DFT results

According to DFT-r2SCAN, α-LaB3O6 has a calculated density of 4.20 g cm⁻³, a ΔE vs. competing phases of 7 meV/atom and an atomization energy per atom of 6.93 eV/atom. When it is measured, the density is 4.2 g/cm³ (single crystal, X-ray density, X-ray diffraction).
At the DFT-r2SCAN level, TaMoN2 (P-6m2) shows a calculated density of 12.11 g cm⁻³, a ΔE vs. competing phases of 116 meV/atom, an atomization energy per atom of 6.63 eV/atom and a density of states at the Fermi energy of 0.44 per eV per atom.
According to r²SCAN+rVV10, Ta2Sb (P4/nmm) has a calculated density of 12.74 g cm⁻³, an atomization energy per atom of 6.54 eV/atom and a density of states at the Fermi energy of 0.399 per eV per atom.
At the r²SCAN+D4 level, SiSbH (P-3m1) shows a calculated density of 3.62 g cm⁻³ and a ΔE vs. competing phases of 145 meV/atom.
According to DFT-r2SCAN, MgZn2Be3S6 (Pc) has a calculated density of 3.00 g cm⁻³, a ΔE vs. competing phases of 39 meV/atom and an atomization energy per atom of 3.99 eV/atom.
At the r²SCAN+rVV10 level, Be2InAsTe2 (Cmc2_1) shows a calculated density of 5.33 g cm⁻³, a ΔE vs. competing phases of 12 meV/atom and an atomization energy per atom of 3.50 eV/atom.
According to r²SCAN+rVV10, GaAl3Sb4 (P-43m) has a calculated density of 4.56 g cm⁻³, a ΔE vs. competing phases of 2 meV/atom and an atomization energy per atom of 3.41 eV/atom.
At the DFT-r2SCAN level, RhIr2 (Immm) shows a calculated density of 19.24 g cm⁻³, a ΔE vs. competing phases of -5 meV/atom, an atomization energy per atom of 6.59 eV/atom and a density of states at the Fermi energy of 0.92 per eV per atom.
According to r²SCAN+rVV10, Mg2ZnCrN4 (I-42m) has a calculated density of 3.96 g cm⁻³, a ΔE vs. competing phases of 38 meV/atom and an atomization energy per atom of 4.21 eV/atom.
According to DFT-r2SCAN, La2NTe (P4/nmm) has a calculated density of 6.51 g cm⁻³, a ΔE vs. competing phases of -28 meV/atom, an atomization energy per atom of 5.45 eV/atom and a density of states at the Fermi energy of 0.46 per eV per atom.
According to r²SCAN+rVV10, Na2SiTeSe2 (Cmc2_1) has a calculated density of 3.29 g cm⁻³, a ΔE vs. competing phases of 90 meV/atom and an atomization energy per atom of 3.31 eV/atom.
According to DFT-r2SCAN, Sc6Pd6CuAl16 (Fm-3m) has a calculated density of 4.84 g cm⁻³, a ΔE vs. competing phases of 67 meV/atom, an atomization energy per atom of 4.46 eV/atom and a density of states at the Fermi energy of 0.64 per eV per atom.
According to r²SCAN+U, Mg2Ni2Ta2O9 (P3c1) has a calculated density of 6.96 g cm⁻³ and a ΔE vs. competing phases of 15 meV/atom.
According to DFT-r2SCAN, Y3Ni (Pnma) has a calculated density of 5.07 g cm⁻³, a ΔE vs. competing phases of -11 meV/atom, an atomization energy per atom of 4.46 eV/atom and a density of states at the Fermi energy of 0.94 per eV per atom.
At the r²SCAN+rVV10 level, GaAlGeSiSe2 (R-3m) shows a calculated density of 4.15 g cm⁻³, a ΔE vs. competing phases of 18 meV/atom and an atomization energy per atom of 4.02 eV/atom.
At the DFT-r2SCAN level, CsSc4GeO2Te2 (P4/mmm) shows a calculated density of 4.76 g cm⁻³, a ΔE vs. competing phases of 68 meV/atom, an atomization energy per atom of 5.13 eV/atom and a density of states at the Fermi energy of 0.27 per eV per atom.